First-principles data

K2BO3 (P63/mmc, No. 194); HSE06 hybrid DFT; magnitude of the largest O magnetic moment within atomic spheres 0.23 μB
Sr2Pt3Si5 (Ibam, No. 72); r2SCAN meta-GGA; unscreened Drude plasma frequency ħω_p 3.40 eV; smallest principal Drude plasma energy ħω_p 2.90 eV; lowest bulk plasmon energy 16.48 eV; plasmonic quality factor −ε_1/ε_2 at 633 nm 0.11; α_s (opaque sample) 43 %; daylight transmittance of a 10 nm film 35 %